NaCl-type chromium monotelluride(001) slab, 11.4-Å-thick slab by DFT (PBE) => average distance from each atom to its closest neighbor 2.810 Å, height difference between the highest and lowest nuclei in the film 8.816 Å, separation of the closest pair of atoms 2.806 Å
Li3Cu2O4 (C2/m), N_i (q = 0), 27-site supercell, all Δμ = 0 relative to the elemental phases by MACE-MPA-0 (machine-learned potential) => E_f 2.9 eV
germanium (P-3m1), v_Ge (q = 0), supercell of 36 atoms by WC => net magnetic moment of the simulation cell (spin only) 0.001 μ_B, maximum spin magnetic moment on a single atom 0.000 μ_B
alpha-cristobalite SiO2 (P43212), (100) surface, 10.2 Å film by HSE06@PBE => calculated band gap 4.1 eV; vs experimental value: bulk SiO2 (quartz, P3121): band gap = 9.0 eV (approximate)